First-principles data

With r2SCAN+rVV10, we obtain for the reaction O-SiH2(NHtBu)* + MeOH → O-SiH2(OMe)* + tBuNH2 (co-reactant's ligand exchange; following O-H* + SiH2(NHtBu)2 → O-SiH2(NHtBu)* + tBuNH2; the grafted Si is bonded to one O of the surface) on α-cristobalite SiO2(101) with a single-silanol surface concentration of 4.9 × 10¹⁴ cm⁻² (1.63 nm² supercell) (remark: not checked against measurements) an adsorption energy E_ads of the reactant (negative = exothermic) of -0.86 eV, an overall reaction energy ΔE (isolated reactants → isolated products) of -0.14 eV and an E(separated products) − E(separated reactants) at the best site found of -0.26 eV.